DFT results

Nb$_{3}$Ba$_{2}$KO$_{9}$ [P$\bar{3}$m1, no. 164], point defect W$_{\mathrm{Nb}}$ (site 2 of 2), doped with 11.1% tungsten; PBE; DOS within ~0.4 eV of E$_{F}$: 0.213 states/eV per atom
NiFeLi$_{6}$N$_{4}$ [I222, no. 23]; LDA; DOS within ~0.4 eV of E$_{F}$: 0.335 states/eV per atom; spin polarization near E$_{F}$: 18.32 %; maximum local spin moment: 0.897 Bohr magnetons
RuMo [P$\bar{6}$m2, no. 187]; PBE; DOS within ~0.4 eV of E$_{F}$: 0.946 states/eV per atom
Ir$_{7}$Sc$_{4}$Si$_{6}$ [Im$\bar{3}$m, no. 229], point defect Mg$_{\mathrm{Sc}}$, site fraction 1/8; r2SCAN; DOS within ~0.4 eV of E$_{F}$: 0.387 states/eV per atom
W$_{3}$SnO$_{8}$ [Immm, no. 71]; PBEsol; DOS within ~0.4 eV of E$_{F}$: 0.427 states/eV per atom; Hill-averaged shear modulus G$_{H}$: 92.45 GPa; Hill-averaged Young's modulus: 245.4 GPa; ω$_{max}$(Γ) of the simulation cell: 811.2 cm^-1; Poisson's ratio from the Hill-averaged bulk and shear moduli: 0.327; polycrystalline longitudinal sound velocity: 6.112 km s⁻¹
Al$_{5}$Mo [R$\bar{3}$c, no. 167], neutral point defect Mo$_{\mathrm{Al}}$ (next to 10 Al and 2 Mo), supercell of 48 atoms; r2SCAN; DOS within ~0.4 eV of E$_{F}$: 0.277 states/eV per atom
MoRu2Al [Fm-3m], Ta substituting for Mo, 1 in 8; PBEsol (remark: doubtful); DOS within ~0.4 eV of E$_{F}$: 0.668 states/eV per atom
Mo6SnS8 [R-3], Br substituting for S (3-fold site), 1 in 16; PBEsol (remark: doubtful); DOS within ~0.4 eV of E$_{F}$: 0.411 states/eV per atom
CeNi2Ge2 [I4/mmm], Ga_{Ge} defect, 25% Ga-doped; r2SCAN; DOS within ~0.4 eV of E$_{F}$: 1.632 states/eV per atom
Co3NiGe2 [Pm]; r2SCAN; DOS within ~0.4 eV of E$_{F}$: 0.609 states/eV per atom; spin polarization near E$_{F}$: -32.37 %; maximum local spin moment: 1.268 Bohr magnetons
HfTiVN3 [P3m1], neutral Hf vacancy, 24-atom cell; r2SCAN (remark: doubtful); DOS within ~0.4 eV of E$_{F}$: 0.334 states/eV per atom; spin polarization near E$_{F}$: -7.05 %; total spin magnetic moment of the cell: 0.361 Bohr magnetons; maximum local spin moment: 1.410 Bohr magnetons
Au$_{7}$Cu [Fm$\bar{3}$m, no. 225]; LDA; DOS within ~0.4 eV of E$_{F}$: 0.302 states/eV per atom
Os [P63/mmc], neutral Os vacancy, 36-atom cell; r2SCAN; DOS within ~0.4 eV of E$_{F}$: 0.615 states/eV per atom
AlFe$_{2}$O$_{4}$ spinel [Fd$\bar{3}$m, no. 227], point defect Sn$_{\mathrm{Al}}$, site fraction 1/4; PBEsol; DOS within ~0.4 eV of E$_{F}$: 0.442 states/eV per atom; spin polarization near E$_{F}$: -79.77 %; total spin magnetic moment of the cell: 34.99 Bohr magnetons; maximum local spin moment: 3.764 Bohr magnetons
MoSi$_{4}$C$_{5}$ [P3m1, no. 156], neutral point defect V$_{\mathrm{Mo}}$, supercell of 40 atoms; r2SCAN (remark: doubtful: the average over energy may be far from the value at the Fermi level itself, and can even change the other way); DOS within ~0.4 eV of E$_{F}$: 0.161 states/eV per atom
Mo$_{3}$TaS$_{8}$ [P$\bar{6}$m2, no. 187], point defect Re$_{\mathrm{Mo}}$ (site 1 of 2), site fraction 1/9; PBE+D3(BJ); DOS within ~0.4 eV of E$_{F}$: 0.291 states/eV per atom
MgHfB4 [Pmmm]; PW91; DOS within ~0.4 eV of E$_{F}$: 0.215 states/eV per atom
Zn$_{8}$AuAg$_{7}$ [Pm$\bar{3}$m, no. 221]; PBEsol (remark: doubtful); DOS within ~0.4 eV of E$_{F}$: 0.233 states/eV per atom
W$_{2}$Ta$_{2}$CN [P2/m, no. 10], neutral point defect V$_{\mathrm{W}}$, supercell of 24 atoms; PBEsol; DOS within ~0.4 eV of E$_{F}$: 0.402 states/eV per atom
PtTe [R-3m]; r²SCAN+rVV10; DOS within ~0.4 eV of E$_{F}$: 0.443 states/eV per atom
W3MoN4 [Cm], B substituting for N (next to 6 W), 1 in 12; r²SCAN+rVV10; DOS within ~0.4 eV of E$_{F}$: 0.475 states/eV per atom
Al$_{5}$Rh$_{4}$Ir [P4/m, no. 83], neutral point defect V$_{\mathrm{Rh}}$, supercell of 30 atoms; PBEsol (remark: doubtful); DOS within ~0.4 eV of E$_{F}$: 0.258 states/eV per atom
LuNi2 Laves phase [Fd-3m], Sc substituting for Lu, 25% Sc; r2SCAN; DOS within ~0.4 eV of E$_{F}$: 0.702 states/eV per atom
Sn$_{2}$Au$_{2}$CuMn$_{3}$ [Amm2, no. 38]; PBE; DOS within ~0.4 eV of E$_{F}$: 0.709 states/eV per atom; spin polarization near E$_{F}$: -29.71 %; maximum local spin moment: 3.218 Bohr magnetons
TiZrN$_{2}$ [R$\bar{3}$m, no. 166], point defect Pb$_{\mathrm{Zr}}$, doped with 14.3% lead; LDA; DOS within ~0.4 eV of E$_{F}$: 0.348 states/eV per atom
IrTe2 [Pa-3]; PBE; DOS within ~0.4 eV of E$_{F}$: 0.670 states/eV per atom
LiFeP [P4/nmm], Se substituting for P, 1 in 8; r²SCAN+SOC; DOS within ~0.4 eV of E$_{F}$: 0.441 states/eV per atom
CuSrSb [P6$_{3}$/mmc, no. 194], neutral point defect V$_{\mathrm{Sb}}$, supercell of 24 atoms; LDA; DOS within ~0.4 eV of E$_{F}$: 0.296 states/eV per atom
MoNb$_{2}$N$_{3}$ [Cmcm, no. 63], neutral point defect C$_{\mathrm{i}}$, supercell of 36 atoms; PBE; DOS within ~0.4 eV of E$_{F}$: 0.318 states/eV per atom
In$_{2}$NAs [R3m, no. 160]; r²SCAN+D3(BJ); DOS within ~0.4 eV of E$_{F}$: 0.159 states/eV per atom
Ti$_{4}$Ge$_{3}$Si$_{5}$ [C2, no. 5]; r2SCAN; DOS within ~0.4 eV of E$_{F}$: 0.341 states/eV per atom
NbSi$_{3}$C$_{4}$ [P3m1, no. 156]; PBEsol; DOS within ~0.4 eV of E$_{F}$: 0.314 states/eV per atom